Crystal; Symmetry; Functional; Remark; Enthalpy of mixing ΔH_mix from the Immm end members Ti4In and Hf4In [meV per atom]
monoclinic In2Ti5Hf3; C2, #5; optB88-vdW; doubtful: it includes the strain energy of another functional's geometry; 20.04
Hf3TiIn; Imm2; optB88-vdW; doubtful: it includes the strain energy of another functional's geometry; 7.934